Crystal & Case & Functional & Remark & ¹¹⁵In quadrupolar coupling constant C_Q [MHz] \\
\hline
low-density non-crystalline InGaZnO$_4$ (mass density 5.24 g/cm³) & In atom (bonded to 4 O; to 5 O without the defect; 2.58 Å from the defect) at an O vacancy (charge +2; the missing O was bonded to 1 In, 1 Ga and 1 Zn; nearest metals In at 2.6 Å, Zn at 2.9 Å and Zn at 3.4 Å) & LAK on r2SCAN geometries & such values missed their lab check, which had only other elements; a learned potential made the glass; includes a lasting rearrangement of the glass & 375 \\